First-principles data

1. Fr2AsOF5 (#107), (100) surface plane, t_film = 9.5 Å: HISS computed band gap E_g 5.92 eV